Relaxed structures from a DFT study of a neutral As atom on Si's site in clean Si(001)-2×1, with its top layer of P

They can include metastable forms and reference structures, such as a clean host or a free molecule. Learned potentials proposed many of the starting structures, and made any amorphous part.

A slab (AsH32P16Si207, net moment 1 μB), relaxed in r2SCAN+rVV10 with the first 64 atoms held:
256
Lattice="15.3748 0 0 0 15.3748 0 0 0 32.5" pbc="T T F"
H 1.133 1.922 6
H 2.711 1.922 6
H 4.977 1.922 6
H 6.554 1.922 6
H 8.82 1.922 6
H 10.398 1.922 6
H 12.664 1.922 6
H 14.242 1.922 6
H 1.133 5.766 6
H 2.711 5.766 6
H 4.977 5.766 6
H 6.554 5.766 6
H 8.82 5.766 6
H 10.398 5.766 6
H 12.664 5.766 6
H 14.242 5.766 6
H 1.133 9.609 6
H 2.711 9.609 6
H 4.977 9.609 6
H 6.554 9.609 6
H 8.82 9.609 6
H 10.398 9.609 6
H 12.664 9.609 6
H 14.242 9.609 6
H 1.133 13.453 6
H 2.711 13.453 6
H 4.977 13.453 6
H 6.554 13.453 6
H 8.82 13.453 6
H 10.398 13.453 6
H 12.664 13.453 6
H 14.242 13.453 6
Si 0 1.922 6.968
Si 3.844 1.922 6.968
Si 7.687 1.922 6.968
Si 11.531 1.922 6.968
Si 0 5.766 6.968
Si 3.844 5.766 6.968
Si 7.687 5.766 6.968
Si 11.531 5.766 6.968
Si 0 9.609 6.968
Si 3.844 9.609 6.968
Si 7.687 9.609 6.968
Si 11.531 9.609 6.968
Si 0 13.453 6.968
Si 3.844 13.453 6.968
Si 7.687 13.453 6.968
Si 11.531 13.453 6.968
Si 0 0 8.327
Si 3.844 0 8.327
Si 7.687 0 8.327
Si 11.531 0 8.327
Si 0 3.844 8.327
Si 3.844 3.844 8.327
Si 7.687 3.844 8.327
Si 11.531 3.844 8.327
Si 0 7.687 8.327
Si 3.844 7.687 8.327
Si 7.687 7.687 8.327
Si 11.531 7.687 8.327
Si 0 11.531 8.327
Si 3.844 11.531 8.327
Si 7.687 11.531 8.327
Si 11.531 11.531 8.327
Si 1.922 0 9.68
Si 5.766 0 9.69
Si 9.609 0 9.679
Si 13.453 0.001 9.689
Si 1.922 3.844 9.679
Si 5.766 3.844 9.689
Si 9.609 3.844 9.679
Si 13.453 3.844 9.689
Si 1.922 7.687 9.679
Si 5.766 7.687 9.689
Si 9.609 7.687 9.679
Si 13.453 7.687 9.689
Si 1.922 11.532 9.68
Si 5.766 11.531 9.69
Si 9.609 11.531 9.679
Si 13.453 11.531 9.689
Si 1.922 1.923 11.033
Si 9.61 1.922 11.033
Si 1.922 5.766 11.033
Si 9.61 5.766 11.033
Si 1.922 9.609 11.033
Si 9.61 9.609 11.033
Si 1.92 13.453 11.036
Si 9.61 13.453 11.033
Si 5.766 1.922 11.052
Si 13.453 1.923 11.052
Si 5.766 5.766 11.052
Si 13.453 5.766 11.052
Si 5.766 9.609 11.052
Si 13.453 9.608 11.052
Si 5.766 13.453 11.052
Si 13.452 13.453 11.051
Si 0.011 1.924 12.402
Si 3.833 1.923 12.4
Si 7.7 1.923 12.401
Si 11.52 1.923 12.401
Si 0.011 5.766 12.401
Si 3.833 5.766 12.401
Si 7.699 5.765 12.401
Si 11.52 5.766 12.401
Si 0.011 9.607 12.402
Si 3.833 9.608 12.4
Si 7.699 9.608 12.401
Si 11.52 9.608 12.401
Si 0.006 13.453 12.403
Si 3.833 13.453 12.402
Si 7.7 13.453 12.402
Si 11.52 13.453 12.402
Si 0.014 0.003 13.76
Si 3.828 0.002 13.759
Si 7.707 0.001 13.76
Si 11.514 0.001 13.76
Si 0.016 3.846 13.762
Si 3.827 3.845 13.76
Si 7.706 3.844 13.761
Si 11.514 3.845 13.761
Si 0.016 7.686 13.762
Si 3.827 7.687 13.76
Si 7.706 7.687 13.761
Si 11.514 7.686 13.761
Si 0.014 11.529 13.76
Si 3.828 11.529 13.759
Si 7.706 11.53 13.76
Si 11.514 11.53 13.76
Si 5.768 0.003 15.082
Si 13.45 0.007 15.086
Si 5.766 3.845 15.083
Si 13.452 3.847 15.086
Si 5.766 7.686 15.083
Si 13.452 7.684 15.086
Si 5.768 11.529 15.082
Si 13.45 11.524 15.086
Si 1.921 -0.001 15.15
Si 9.611 0.001 15.155
Si 1.922 3.846 15.156
Si 9.61 3.845 15.157
Si 1.922 7.686 15.156
Si 9.61 7.686 15.157
Si 1.921 11.532 15.15
Si 9.611 11.53 15.155
Si 5.768 1.924 16.427
Si 13.445 1.93 16.436
Si 5.766 5.766 16.428
Si 13.45 5.766 16.435
Si 5.768 9.607 16.427
Si 13.445 9.601 16.436
Si 5.769 13.453 16.421
Si 13.46 13.453 16.418
Si 1.917 1.92 16.523
Si 9.61 1.923 16.531
Si 1.923 5.766 16.534
Si 9.61 5.766 16.533
Si 1.917 9.611 16.523
Si 9.61 9.608 16.531
Si 1.929 13.453 16.524
Si 9.613 13.453 16.526
Si 3.893 1.915 17.826
Si 7.637 1.923 17.838
Si 15.319 1.924 17.836
Si 3.901 5.766 17.842
Si 7.633 5.765 17.84
Si 11.581 5.766 17.849
Si 15.32 5.766 17.841
Si 3.893 9.616 17.826
Si 7.637 9.608 17.838
Si 15.319 9.607 17.836
Si 3.905 13.453 17.834
Si 7.635 13.453 17.83
Si 11.596 13.453 17.825
Si 15.329 13.453 17.827
Si 11.577 1.936 17.853
Si 11.577 9.595 17.853
Si 3.931 0 19.194
Si 3.913 3.831 19.188
Si 7.609 3.846 19.201
Si 15.29 3.843 19.2
Si 11.588 3.859 19.229
Si 3.912 7.701 19.188
Si 7.609 7.685 19.201
Si 11.588 7.672 19.229
Si 15.29 7.688 19.2
Si 3.931 11.531 19.193
Si 7.613 11.533 19.19
Si 11.624 11.534 19.185
Si 15.307 11.534 19.187
Si 7.612 15.373 19.19
Si 11.623 15.373 19.185
Si 15.307 15.372 19.187
Si 1.93 -0.001 20.388
Si 1.918 3.84 20.392
Si 9.584 3.863 20.445
Si 1.918 7.691 20.392
Si 9.583 7.668 20.445
Si 1.931 11.532 20.388
Si 9.622 11.537 20.369
Si 9.622 15.369 20.37
Si 5.774 0.001 20.711
Si 5.758 3.815 20.695
Si 13.449 3.844 20.721
Si 5.757 7.716 20.695
Si 13.448 7.687 20.721
Si 5.774 11.53 20.711
Si 13.468 11.536 20.698
Si 13.468 15.37 20.698
Si 1.936 1.918 21.676
Si 9.627 1.901 21.67
Si 1.91 5.765 21.671
Si 1.937 9.613 21.676
Si 9.627 9.63 21.669
Si 1.935 13.453 21.675
Si 9.626 13.453 21.658
Si 9.547 5.765 21.787
Si 5.702 5.766 22.036
Si 5.796 1.911 22.149
Si 13.473 1.908 22.122
Si 13.438 5.765 22.143
Si 5.796 9.62 22.149
Si 13.473 9.623 22.122
Si 5.782 13.453 22.127
Si 13.469 13.453 22.122
Si 0.235 1.916 23.241
Si 3.64 1.917 23.241
Si 11.337 1.882 23.228
Si 0.215 5.766 23.247
Si 3.616 5.765 23.23
Si 0.235 9.616 23.24
Si 3.64 9.614 23.242
Si 11.337 9.649 23.229
Si 0.234 13.453 23.24
Si 3.638 13.453 23.241
Si 7.931 13.453 23.23
Si 11.327 13.453 23.228
Si 7.959 1.842 23.264
Si 11.303 5.765 23.306
Si 7.958 9.689 23.264
As 7.793 5.766 23.407
P 0.78 3.841 24.513
P 3.079 3.845 24.508
P 10.806 3.755 24.531
P 0.78 7.691 24.513
P 3.079 7.686 24.508
P 10.805 7.775 24.531
P 0.784 11.534 24.516
P 3.082 11.533 24.516
P 8.483 11.582 24.522
P 10.784 11.554 24.514
P 8.484 15.324 24.522
P 0.786 15.372 24.517
P 3.084 15.373 24.515
P 10.786 15.352 24.514
P 8.565 3.617 24.638
P 8.565 7.915 24.637
